DFT results

At the HSE06 ΔSCF on r²SCAN+rVV10 geometries level, a surface Hf atom (bonded to 3 O and 3 F, and to S of the adsorbate; 2.7 Å below the adsorbate-free surface's top heavy atom) beside intact adsorbed EtSH on amorphous HfO2 with 6.7 F per nm² (coverage 0.84 per nm²) (remark: its lab check passed, but had no case like this; one small patch, and a learned potential made the glass; the surface is metastable, as it has a lower form; its calibration, in a metal, may not carry over; less sure for a transition metal in a compound) shows a BE(Hf 4f7/2) relative to E_vac of the surface prior to adsorption (single-line experimental calibration) of 22.54 eV.